Computed values

Formula  Case  Method  Remark  Result
Si3Ge (space group P-4m2) with 4.17% of the Si atoms replaced by C (1.5×10²¹ cm⁻³)  ordered alloy, periodic array of neutral dopants, site beside 4 Si, at the undoped r2SCAN lattice, site symmetry -42m  r2SCAN  not checked against measurements; another form is close in energy, and other methods may prefer it  mean nearest-neighbor distance of C 2.031 Å; displacement of C from the lattice site 0.00 Å; mean nearest-neighbor distance of the replaced atom in the undoped host 2.362 Å; mean linear lattice strain if the cell were freed -1.228 %; lattice strain along c if the cell were freed -1.175 %; lattice strain perpendicular to c if the cell were freed -1.254 %
InAs (F-43m) with C replacing 3.12% of the As atoms (5.6×10²⁰ cm⁻³)  neutral impurity under periodic boundary conditions, site-symmetry group -43m, cell constrained to the undoped r2SCAN+rVV10 lattice  r2SCAN  not checked against measurements  mean nearest-neighbor distance of C 2.235 Å; displacement of C from the lattice site 0.00 Å; mean nearest-neighbor distance of the replaced atom in the undoped host 2.634 Å